Y4Pd3Al (space group Pmm2) by DFT-r2SCAN → theoretical band gap 0.00 eV